* stack of 5 WS2 monolayers arranged as AbA BaB AcA BaB AbA, stacking sequence read from the bottom up, capital letters denote anions: HSE06 on r2SCAN+rVV10 geometries (remark: not checked against measurements) valence band maximum at the Γ point with respect to the top-surface vacuum level -5.504 eV, contribution of layer 1 from the bottom to the valence band maximum 4 %, contribution of layer 2 from the bottom to the valence band maximum 24 %, contribution of layer 3 from the bottom to the valence band maximum 42 %, contribution of layer 4 from the bottom to the valence band maximum 24 %, contribution of layer 5 from the bottom to the valence band maximum 4 %